Simulation summary

- the aqueous cleavage of the Si-O bond of SiF3-OGa(OH)2(H2O) (a cluster model of a silicate of Ga) by HF, 3 further explicit waters, etchant at 1 mol/L, associative path: ωB97M-V/SMD//B3LYP-D4 (remark: this method missed its lab check; includes the metal's uptake of water; the metal may hold too few waters; forms with a further bridge, which can be much lower, were left out) relative electronic energy of the pre-reactive complex (separated reactants set to zero) -72.5 kJ/mol, electronic energy change from the separated reactants to the first transition state (forming the Si-F bond) -66.4 kJ/mol, first-intermediate (adduct) electronic energy relative to the free reactants -104.5 kJ/mol, ΔE(TS2, H transfer) relative to separated reactants -71.8 kJ/mol, ΔE_elec of INT2 (adduct) vs. separated reactants -88.7 kJ/mol, electronic energy at the third saddle point (forming Si···O bond) with the separated reactants taken as zero -71.9 kJ/mol
- AlAs (F-43m) at 6.25% Ge occupancy of the Al site (1.4×10²¹ Ge atoms per cm³), regularly spaced neutral dopants, constrained to the pristine r2SCAN cell, no SO coupling: LAK on r2SCAN geometries (remark: not checked against measurements; other states lie between the host-like edges) calculated Eg(doped) − Eg(undoped), taken between host-like band edges -0.020 eV
- the reaction Rh(MeCp)(chd)* + H* → Rh(chd)* + MeCpH* on Rh(111) precovered with 10.2 H per nm², 1.57 nm² cell, MeCpH: 1-methylcyclopentadiene, chd: 1,3-cyclohexadiene: harmonic transition-state theory on rev-vdW-DF2 (remark: this method missed its lab check on clean surfaces' barriers; the path may rise further; the barrier may be too low, as DFT didn't follow the whole path; only an estimate, as no saddle converged; may be too fast, as any rise to the separated fragments isn't counted) 200 °C forward rate constant per site at unit coverages, log10(k/s⁻¹) 6.2, 300 °C forward rate constant per site at unit coverages, log10(k/s⁻¹) 7.3, 400 °C forward rate constant per site at unit coverages, log10(k/s⁻¹) 8.1
- the reaction H2O* → OH* + H* on Ru(0001) precovered with 1.3 dmpd per nm², 1.59 nm² cell, dmpd: 2,4-dimethylpentadienyl: harmonic transition-state theory on r2SCAN+rVV10//rev-vdW-DF2 (remark: the same calculation in rev-vdW-DF2 missed its lab check on clean surfaces' barriers; any barrier to entering the layer is left out) log10(reaction probability per collision from the gas) at 300 °C, site blocking by the layer ignored -1.8